DFT results

At the r2SCAN+D3(BJ)-ATM level, a neutral V_Ca center in orthorhombic Ca2Ag4Al5 (space group Fmmm, no. 69) (33-atom cell, μ_i = μ_i(pure element)) shows a defect formation enthalpy ΔH_f of 3.02 eV.

At the DFT (PBEsol) level, tetragonal Fe7PtNi6 (space group P4/mmm, no. 123) shows a cell parameter a of 2.527 angstrom and a c-axis lattice parameter of 24.62 angstrom.

At the DFT (r2SCAN) level, monoclinic WCr5 (space group C2/m, no. 12) shows a calculated energy band gap of 0.00 eV.

According to hybrid DFT (HSE06), a neutral Pd_Au center in tetragonal PdAuIn4 (space group P4/mmm, no. 123) (24-atom cell, μ_i = μ_i(pure element)) (remark: doubtful: it includes the strain energy of another functional's geometry) has a defect formation enthalpy ΔH_f of -0.86 eV.

According to rVV10, Ge2As2Te5 (space group P-3m1) has a calculated largest energy gap near the Fermi level of 0.302 eV and a calculated energy separation between the highest filled and lowest empty states of 0.302 eV.

According to DFT (r2SCAN), an orthorhombic Fr2Ni3S4(110) slab (space group Fmmm, no. 69) (5.1 Å thick) has a highest spin magnetic moment among all atomic sites of 0.812 Bohr magnetons.

According to DFT (r2SCAN), a neutral O vacancy (site 3 of 4) in MgAl4O7 (space group C2/c) (48-atom cell, from the pure elements) has a defect formation enthalpy ΔH_f of 6.86 eV.

At the BLYP level, the (110) surface of CoNi3Si4 (space group Pmc21) (8.5 Å film) shows a vacuum work function of 4.13 eV.

At the DFT (PBEsol) level, As substituting for P in Ag2PO4 (space group Fddd) (1 in 6) shows a cell parameter a of 5.459 angstrom, a lattice parameter b of 11.26 angstrom, a c-axis lattice parameter of 11.89 angstrom, an avg. dopant–NN distance (4 neighbors) of 1.707 angstrom and a relative change in volume per atom of -0.407 %.

At the hybrid DFT (HSE06) level, a Cd_Sc center (site 2 of 2) in trigonal ScInGaN3 (space group P3m1, no. 156) (site fraction 1/6) (remark: doubtful: it includes the strain energy of another functional's geometry) shows a ΔE_sub of 6.64 eV.

According to HSE12s, a thin film exposing the (100) face of Ba2CdB2O6 (~8 Å thick, outermost Ba replaced by Ca) has a calculated energy band gap of 4.30 eV.

At the hybrid DFT (HSE06) level, the (100) surface of Cu2GaAsSe4 (space group I-42m) (5.7 Å film) (remark: doubtful: it includes the strain energy of another functional's geometry) shows a surface energy γ of 0.46 J m⁻².

At the hybrid DFT (HSE06) level, a neutral C vacancy (site 3 of 8) in TaSiC2 (space group R3m) (48-atom cell, from the pure elements) (remark: doubtful: it includes the strain energy of another functional's geometry) shows a defect formation enthalpy ΔH_f of 2.45 eV.

According to DFT (PBEsol), a rhombohedral IrRh2CoAl4(11-20) slab (space group R-3m, no. 166) (4.2 Å thick) has a vacuum work function of 4.88 eV.

According to MACE-MPA-0 (machine-learned potential), trigonal CsKNa2Te2 (space group P-3m1, no. 164) (remark: without LO-TO splitting) has a highest Γ-point phonon frequency of 163 cm^-1.

At the HISS level, an orthorhombic Ca2ZrO4(100) slab (space group Pbam, no. 55) (14.2 Å thick) shows a calculated energy band gap of 4.33 eV.

At the DFT (PBEsol) level, a neutral O_i center in orthorhombic La4Zn3Bi8 (space group Fmm2, no. 42) (calculated in a cell of 30 atoms) shows a largest displacement of a host atom of 0.841 angstrom.

According to r2SCAN0, tetragonal calcium zirconate (space group I4/mcm, no. 140) has a calculated energy band gap of 6.56 eV.

At the DFT (PBEsol) level, the (11-20) surface of Pb3Se2Te (space group P-3m1) (8.8 Å film) shows an electron affinity χ of 3.84 eV.

According to DFT (LDA), cubic K2NiPbN6O12 (space group Fm-3, no. 202) has a highest spin magnetic moment among all atomic sites of 1.287 Bohr magnetons.

At the DFT (PBEsol) level, a tetragonal AgCuGa4(101) slab (space group P4/mmm, no. 123) (10.2 Å thick) shows a vacuum work function of 4.34 eV.

At the RS-DDH level, InGa6AlN8 (space group F-43m) shows a calculated largest energy gap near the Fermi level of 2.823 eV and a calculated energy separation between the highest filled and lowest empty states of 2.823 eV.

At the DFT (r2SCAN) level, a W_V center (site 1 of 2) in orthorhombic TaV3Mo4 (space group Pmmm, no. 47) (site fraction 1/12) shows a ΔE_sub of -0.02 eV.

At the vdW-DF-cx level, tetragonal VCoPtPd (space group I-4m2, no. 119) (remark: doubtful) shows an electronic density of states near the Fermi level (within about 0.2 eV) of 0.993 states/eV per atom, a Fermi-surface average of v_F of 2.558 10⁵ m/s, a spin polarization around the Fermi energy of -42.98 % and a highest spin magnetic moment among all atomic sites of 0.957 Bohr magnetons.

According to DFT (LDA), a hexagonal HfAuAl(11-20) slab (space group P6_3/mmc, no. 194) (8.9 Å thick) (remark: doubtful: it includes the strain energy of another functional's geometry) has a surface energy γ of 2.15 J m⁻².

According to DFT (PBEsol), an orthorhombic lithium thioindate(100) slab (6.9 Å thick) has a surface energy γ of 0.52 J m⁻².

According to HSEsol, hexagonal Y2NbIr3 (space group P6_3/mmc, no. 194) has an electronic density of states near the Fermi level (within about 0.4 eV) of 0.521 states/eV per atom.

According to DFT (PBEsol), a thin film exposing the (001) face of RuIr3Co (~10 Å thick, indexed on the ordered crystal's axes, outermost Ir replaced by Rh) has a vacuum work function of 5.11 eV.

According to MACE-MPA-0 (machine-learned potential), monoclinic Pb7Ge5O16 (space group Pm, no. 6) (remark: doubtful: it relaxed to a cell whose proportions differ from the given one's by over 8%) has a formation enthalpy of -1.21 eV per atom.

At the hybrid DFT (HSE06) level, an orthorhombic TiMo6(100) slab (space group Fmmm, no. 69) (6.3 Å thick) (remark: doubtful: it includes the strain energy of another functional's geometry) shows a surface energy γ of 3.43 J m⁻².

At the r2SCAN+D3(BJ) level, the (100) surface of VAlO3 (space group P21/m) (4.9 Å film) (remark: not the ground state) shows a highest spin magnetic moment among all atomic sites of 1.440 Bohr magnetons.

At the DFT (r2SCAN) level, an orthorhombic ferrous sulfate(100) slab (space group Pmn2_1, no. 31) (11.9 Å thick) (remark: not the ground state) shows an electron affinity χ of 4.22 eV.